According to hybrid DFT (HSE06), Sr₃SmRhO₆ [No. 167] has a high-frequency dielectric constant of 4.17, an index of refraction of 2.04, an optical anisotropy Δn of 0.178, a reflectance in the transparent region below the gap of 0.117 and an electronic part of the polarisability (α_el) of 19.5 Å³ per formula unit.
According to hybrid DFT (HSE06), LiAgV₂O₄F₄ [No. 13] has a high-frequency dielectric constant of 3.90, an index of refraction of 1.97, an optical anisotropy Δn of 0.331, a reflectance in the transparent region below the gap of 0.107 and an electronic part of the polarisability (α_el) of 16.1 Å³ per formula unit.